ωB97M-V//r2SCAN+rVV10 gives the reaction Zr* + 4 F* + 2 Sn(acac)2(g) → ZrF2(acac)2(g) + 2 SnF(acac)(g) at the added Zr atom (originally bonded to 6 F) on β-ZrF4(100) decorated with a single ZrF4 unit (1.54 nm² cell) (remark: r2SCAN+rVV10 missed its lab check on which materials etch) an overall reaction energy per atom removed of 1.15 eV.
r2SCAN+rVV10 predicts that the reaction Al* + 3 F* + 3 H2(g) → AlH3(g) + 3 HF(g) at the added Al atom (originally bonded to 5 F) on α-AlF3(01-12) plus one AlF3 unit (1.92 nm² cell) (remark: this method missed its lab check on which materials etch) has an overall reaction energy per atom removed of 8.86 eV.
RPBE//r2SCAN+rVV10 predicts that the reaction Al* + 3 F* + 2 Sn(acac)2(g) → Al vacancy + AlF(acac)2(g) + 2 SnF(acac)(g) at a top Al atom (originally bonded to 3 F and 3 O) on fluorinated α-Al2O3(0001), θ(F) = 10.2 nm⁻² (in a rebuilt form of the surface, 1.37 nm² cell) (remark: r2SCAN+rVV10 missed its lab check on which materials etch; the starting site has a lower form; the surface has many rebuilt forms, and lower ones may exist) has an overall reaction energy per atom removed of 1.20 eV.
r2SCAN+rVV10 gives the reaction Zr* + 4 F* + HNMe2(g) → Zr vacancy + ZrF3(NMe2)(g) + HF(g) at a top Zr atom (originally bonded to 6 F) on β-ZrF4 (100) surface (1.54 nm² cell) (remark: this method missed its lab check on which materials etch) an overall reaction energy per atom removed of 4.58 eV.
ωB97M-V//r2SCAN+rVV10 gives the etch reaction LaF3(s) + CO(g) → LaF3(CO)(g) of bulk LaF3 [P-3c1] (remark: only r2SCAN+rVV10 has a lab check's verdict) an overall reaction energy per atom removed of 4.41 eV.
HSE06-D3(BJ)//r2SCAN+rVV10 predicts that the reaction Hf* + 4 Cl* + 2 H2(g) → Hf vacancy + HfH2Cl2(g) + 2 HCl(g) at a top Hf atom (originally bonded to 4 O and 3 Cl) on chlorinated monoclinic HfO2(-111) surface at a Cl coverage of 9.2 nm⁻² (1.31 nm² cell) (remark: r2SCAN+rVV10 missed its lab check on which materials etch; includes the strain of a crowded layer; may include a rearrangement of the surface) has an overall reaction energy per atom removed of 5.85 eV.
rev-vdW-DF2//r2SCAN+rVV10 predicts that the reaction Hf* + 4 F* + SiCl4(g) → Hf vacancy + HfF3Cl(g) + SiFCl3(g) at a top Hf atom (originally bonded to 6 F) on glassy HfF4 (1.39 nm² cell) (remark: r2SCAN+rVV10 missed its lab check on which materials etch; one site of one small amorphous model) has an overall reaction energy per atom removed of 1.95 eV.